formula & symmetry & functional & formation energy [eV/atom] \\
\hline
Cu15Si4 & I-43d & RPBE//rev-vdW-DF2 & -0.06 \\